LaPtGaO6 (space group P312, No. 149) by MS2 (remark: doubtful: it includes the strain energy of another functional's geometry) => formation energy from the elements -1.7 eV/atom
La3YAl2O9 (space group P3m1) by HSEsol => computed VBM–CBM gap 3.6 eV
CoRh3Bi4P4 (space group P1), -3% biaxial strain in the (100) plane by r²SCAN => cell parameter a 6.369 Å, lattice constant b 6.143 Å, lattice constant c 6.168 Å, ρ_calc 9.986 g/cm³, mean distance to the closest neighbouring atom 2.390 Å, minimum first-shell coordination distance d_min of P 2.216 Å
FeCu7 (space group Fm-3m) by r²SCAN => formation energy from the elements 0.1 eV/atom